an As dangling bond (backed by two Ga and one As) with added F near the interface of Al2O3 on As-terminated GaAs(001), 1.2 Å into the GaAs from interface 2, the lower As-terminated (001) face of GaAs against Al2O3 by r²SCAN (remark: one site in one model; a lower structure may be missing; the passivant doesn't stay bonded at the defect; the defect moves or rebonds away from this site; its depth differs with its charge; the same calculation in HSE06 missed its lab check) -> 0/-2 trap level above the GaAs valence band edge 0.01 eV